We ran transition-state theory on HSE06-D3(BJ)//r2SCAN+rVV10 with a ωB97M-V cluster correction on the reaction O-Si(OEt)3* + N2H4 → O-Si(OEt)2(NHNH2)* + EtOH (co-reactant's ligand exchange; following O-H* + Si(OEt)4 → O-Si(OEt)3* + EtOH; the grafted Si is bonded to one O of the surface) on hydroxylated α-cristobalite SiO$_{2}$(101) (single silanols, 4.9 OH/nm²) (simulation box cross-sectional area: 1.63 nm2) (remark: r2SCAN+rVV10 missed its lab check on barriers; a higher saddle may lie on the way) and found that its common logarithm of the rate coefficient in s⁻¹ for reaction from the adsorbed state at T = 300 °C is -1.0 and its common logarithm of the rate coefficient in s⁻¹ for reaction from the adsorbed state at T = 400 °C is 0.8.